- Co3AgCu2 (space group Pm): GGA-PBEsol bulk modulus K 177 GPa
- FeCoPt (space group Imm2): GGA-PBEsol bulk modulus K 229 GPa